DFT results

| Crystal | Method | Remark | log₁₀(doping limit/cm⁻³) |
|---|---|---|---|
| GaSb grown in a hydrogen ambient (10^−3 bar, 675 °C, anion share 0.85) with Zn at a doping level of 10^20.03 cm⁻³ and given a post-growth anneal at 400 °C | HSE (33% exact exchange) defect energies in mass action | in holes, at the solubility limit | 20.51 |